Simulation summary

tetragonal CuCsClI (P4/mmm, #123) was studied in PBEsol (remark: doubtful), where its hole mass (harmonic mean over directions) equals 0.748 m_e. Within rev-vdW-DF2, monoclinic Ge₈SSe₇ (Cm, #8) ((001) biaxial strain, ε = +1.6%) (remark: doubtful) is found to have a hole mass (harmonic mean over directions) of 0.431 m_e. orthorhombic La₂NBr₃ (Ibam, #72) (at p = 3 GPa) was studied in WC, where its hole mass (harmonic mean over directions) equals 0.721 m_e. Al2Se3 (R-3c) was studied in LDA, where its hole mass (harmonic mean over directions) equals 0.492 m_e. Within PBEsol, cubic KLaHfZrO₆ (F-43m, #216) (remark: doubtful) is found to have a hole mass (harmonic mean over directions) of 1.343 m_e. Within SCAN, orthorhombic TiGeO₄ (Pnc2, #30) (remark: doubtful) is found to have a hole mass (harmonic mean over directions) of 1.931 m_e. orthorhombic ditantalum pentoxide (Pmm2, #25) (-2.4% strain applied along the [010] axis) was studied in PBEsol, where its hole mass (harmonic mean over directions) equals 1.864 m_e, its energy relative to the unstrained cell equals 5.681 meV/atom and its uniaxial stress, positive in tension equals -6.331 GPa. CaAl2HfO6 (Imm2) (+2.4% uniaxial strain along [100]) was studied in GLLB-SC, where its hole mass (harmonic mean over directions) equals 1.483 m_e. Within PBE, rhombohedral Ba₂BiTaO₆ (R-3, #148) ((0001) biaxial strain, ε = -2%) is found to have a hole mass (harmonic mean over directions) of 0.404 m_e, an energy relative to the unstrained cell of 8.975 meV/atom and a mean in-plane stress, positive in tension of -4.238 GPa. monoclinic AlIn₃N₄ (Cm, #8) ((010) in-plane biaxial strain of -2.25%, no out-of-plane cell relaxation) was studied in LDA, where its hole mass (harmonic mean over directions) equals 0.338 m_e, its energy relative to the unstrained cell equals 17.41 meV/atom and its mean in-plane stress, positive in tension equals -9.087 GPa. Within LDA, hexagonal silicon diphosphate (P6₃/m, #176) is found to have a hole mass (harmonic mean over directions) of 1.808 m_e. ferroelectric lithium metaniobate (+0.5% strain applied along the [1-100] axis) was studied in PBE, where its hole mass (harmonic mean over directions) equals 1.974 m_e, its energy relative to the unstrained cell equals 0.085 meV/atom and its uniaxial stress, positive in tension equals 0.750 GPa. Within PBE, Li2SnWS6 (R3) (remark: doubtful) is found to have a hole mass (harmonic mean over directions) of 0.483 m_e. Within r2SCAN, LuTaO4 (P-4m2) is found to have a hole mass (harmonic mean over directions) of 1.497 m_e. orthorhombic Sn₂ZrHfO₆ (Pmm2, #25) was studied in PBEsol (remark: doubtful), where its hole mass (harmonic mean over directions) equals 0.505 m_e. Within PBE, PbTiO3 (Pm-3m) (on the lattice of PbHfO3) (remark: doubtful) is found to have a hole mass (harmonic mean over directions) of 1.768 m_e. Within r2SCAN, HfZrSi2O8 (C222) (on the lattice of HfZrTi2O8) (remark: doubtful) is found to have a hole mass (harmonic mean over directions) of 5.777 m_e. trigonal Mg₃Zn₃TeS₂Se₃ (P31m, #157) was studied in LDA, where its hole mass (harmonic mean over directions) equals 0.369 m_e. Within PBEsol, α-trisilicon tetranitride (P31c, #159) ((0001) biaxial strain, ε = -3%) is found to have a hole mass (harmonic mean over directions) of 1.590 m_e and a mean in-plane stress, positive in tension of -14.44 GPa. rhombohedral NaLiNb₂O₆ (R3, #146) (shear strain of +1.5% between the [0001] and [11-20] directions) was studied in PBEsol, where its hole mass (harmonic mean over directions) equals 2.748 m_e, its energy relative to the unstrained cell equals 0.364 meV/atom and its shear stress equals 0.691 GPa. trigonal ScGaAl₂N₄ (P3m1, #156) ((0001) biaxial strain, ε = -0.5%) was studied in PBEsol, where its hole mass (harmonic mean over directions) equals 0.818 m_e, its energy relative to the unstrained cell equals 0.665 meV/atom and its mean in-plane stress, positive in tension equals -1.745 GPa. tetragonal Lu₂ScAlO₆ (P4/mmm, #123) was studied in PBE, where its hole mass (harmonic mean over directions) equals 0.684 m_e. Within PBEsol, trigonal Zn₂SSe (P3m1, #156) (-1% strain applied along the [0001] axis) is found to have a hole mass (harmonic mean over directions) of 0.342 m_e, an energy relative to the unstrained cell of 0.734 meV/atom and a uniaxial stress, positive in tension of -1.092 GPa. Within mBJ, Zn2SiGeN4 (Pc) (-2% biaxial strain in the (001) plane) (remark: doubtful) is found to have a hole mass (harmonic mean over directions) of 1.314 m_e. monoclinic In₂GaAlN₄ (Cm, #8) was studied in BLYP, where its hole mass (harmonic mean over directions) equals 0.328 m_e. hexagonal Mg₂PBr (P-6m2, #187) (shear strain of +1.5% between the [1-100] and [11-20] directions) was studied in PBE (remark: doubtful), where its hole mass (harmonic mean over directions) equals 0.884 m_e. tetragonal Ca₂HfZrO₆ (P4/mmm, #123) was studied in PBEsol (remark: doubtful), where its hole mass (harmonic mean over directions) equals 1.260 m_e. LiFeHf2O6 (Amm2) was studied in PBEsol (remark: not the ground state; doubtful), where its hole mass (harmonic mean over directions) equals 1.894 m_e. hexagonal Y₂InGaO₆ (P-6m2, #187) was studied in r2SCAN, where its hole mass (harmonic mean over directions) equals 1.228 m_e. orthorhombic AlB₂N₃ (Cmc2₁, #36) (at p = 4 GPa) was studied in optB88-vdW (remark: doubtful), where its hole mass (harmonic mean over directions) equals 1.114 m_e. Within rev-vdW-DF2, MgGeO2 (P4mm) (at 3 GPa) is found to have a hole mass (harmonic mean over directions) of 1.012 m_e. Within PBEsol, tetragonal NaLaZr₂O₆ (P4/mmm, #123) (remark: doubtful) is found to have a hole mass (harmonic mean over directions) of 1.414 m_e.